Calculated properties

Ta2TiC3 (space group I4/mmm) by PBEsol => ρλ figure of merit for c-axis transport 8.424 10⁻¹⁶ Ω m²
hexagonal Ta2MoN3 (space group P-6) by PBE => ρλ figure of merit for c-axis transport 13.30 10⁻¹⁶ Ω m²
hexagonal Nb2MoN3 (space group P-6m2), at the lattice parameters of W2MoN3 by PBEsol => ρλ figure of merit for c-axis transport 14.28 10⁻¹⁶ Ω m²
hexagonal tantalum(IV) selenide (TaSe2) (space group P63/mmc) by PBE+D3(BJ) => ρλ figure of merit for c-axis transport 88.72 10⁻¹⁶ Ω m²
tetragonal TlCd (space group P4/mmm) by LDA => ρλ figure of merit for c-axis transport 7.502 10⁻¹⁶ Ω m²
tetragonal zirconium(II) hydride, 12 GPa by LDA => ρλ figure of merit for c-axis transport 17.32 10⁻¹⁶ Ω m²
tetragonal WMoGe2Si2 (space group P4/mmm) by PBEsol => ρλ figure of merit for c-axis transport 36.57 10⁻¹⁶ Ω m², arithmetic mean of the Voigt and Reuss shear moduli 170.5 GPa, Young's modulus (Voigt–Reuss–Hill average) 400.8 GPa, single-crystal elastic constant C11 387.3 GPa, single-crystal elastic constant C12 121.8 GPa, single-crystal elastic constant C13 96.39 GPa
tetragonal titanium(II) hydride by RPBE => ρλ figure of merit for c-axis transport 13.96 10⁻¹⁶ Ω m²